Computed values

| Formula | Space group | Case | Functional | Remark | Result |
|---|---|---|---|---|---|
| ZrTiO4 (0 1 0) surface | #18 | 10.3 Å thick | revPBE | doubtful: it includes the strain energy of another functional's geometry | γ_surf 0.93 J/m2 |
| VNiSi (1 1 0) surface | #216 | 7.8 Å thick | PBE | doubtful | density of states within about 0.2 eV of the Fermi energy 0.614 states/eV per atom; spin polarization ratio near the Fermi energy -12.60 % |